DFT results

We ran HSE on P substituting for N complexed with P substituting for N in hexagonal gallium mononitride (charge +1, spin 1/2, about Cs symmetry, nucleus: Ga with 3 N at 1.92 Å and 1 P at 2.29 Å, 2.29 Å from the atom with the most spin, mean of 2 alike) (remark: this charge is never the stable one; the isotropic part lacks core polarization) and found that its isotropic ⁶⁹Ga hyperfine coupling a is 46.3 MHz and its axial ⁶⁹Ga hyperfine coupling b (A∥ = a + 2b) is 23.5 MHz. When Hf substituting for Ga complexed with Be substituting for Ga in monoclinic gallia (charge +1, spin 1/2, on the Ga site with 4 O at a mean 1.84 Å and the Ga site with 6 O at a mean 2.00 Å, about C1 symmetry, nucleus: Ga with 6 O at 1.91 to 2.11 Å, 2.11 Å from the atom with the most spin) is calculated with r2SCAN on HSE06 geometries (remark: the isotropic part lacks core polarization; in a test radical the isotropic part was over 25% off the all-electron value), the isotropic ⁶⁹Ga hyperfine coupling a is -46.4 MHz and the axial ⁶⁹Ga hyperfine coupling b (A∥ = a + 2b) is -1.11 MHz.